DFT results

DFT (PBEsol) gives a random distribution of Si on the Nb sublattice of niobium disilicide (NbSi2) [P6_222, #180] (5.8 per 100 lattice sites, or 17% of the Nb sites) (remark: many defects may have changed form on relaxing) a typical nearest-neighbour Nb–Nb separation of 3.22 Å, a typical nearest-neighbor distance from Nb to Si of 2.60 Å and a typical nearest-neighbour Si–Si separation of 2.54 Å.